Computed values

compound  symmetry  case  functional  result
Al2AsBi(110)  No. 122  8.5 Å film  DFT-HSE06  CBM depth below vacuum 3.88 eV
InCr2Cl6(11-20)  No. 162  12.4 Å film  DFT (LDA)  net spin moment 0.78 μB/atom